First-principles data

trigonal Al₂TaSr₃O₉ [P-3m1, No. 164], Zn substitutional on Al (Zn(Al)), 1 in 6
functional: MACE-MPA-0 (machine-learned potential)
substitution energy: 6.06 eV

trigonal PtTaSSe₃ [P3m1, No. 156], Cl substitutional on Se (Cl(Se)) (site 3 of 3), 1 in 12
functional: rVV10
substitution energy: 0.02 eV